{"compound": "tungsten triselenide", "space_group": "Pbcm", "method": "r²SCAN", "density ρ [g/cm3]": 4.183, "⟨d_NN⟩ [Å]": 2.282, "a [Å]": 6.740, "b lattice parameter [Å]": 12.65, "average first-shell bond length around the Se site [Å]": 2.313}